First-principles data

r2SCAN+rVV10 gives SrBiSe₃ (P2₁2₁2₁) a theoretical minimum direct band gap with spin-orbit coupling of 0.40 eV.
r²SCAN predicts that FeSi-type TcSi has a reflectivity for light of wavelength 450 nm of 47 %, a reflectivity for light of wavelength 550 nm of 51 %, a reflectivity for light of wavelength 633 nm of 49 % and a reflectivity for light of wavelength 650 nm of 50 %.
r²SCAN predicts that Sc₂Ru₅ZnSi₂ (P4/mbm) has a nearest-neighbour Ru–Si distance of 2.34 Å, a nearest-neighbour Ru–Zn distance of 2.61 Å and a nearest-neighbour Sc–Si distance of 2.69 Å.
r²SCAN predicts that ScCuSn₂ (Cmcm) has an absolute value of the nuclear quadrupole coupling constant of copper of 9.64 MHz and a highest Cu NQR frequency of 4.82 MHz.